## Ca₂MgPoO₆ [P2₁/c]
r²SCAN results
V/N: 12 Å³/atom

## Ir₂Ga₃ [P3̄m1]
r²SCAN results
V/N: 16 Å³/atom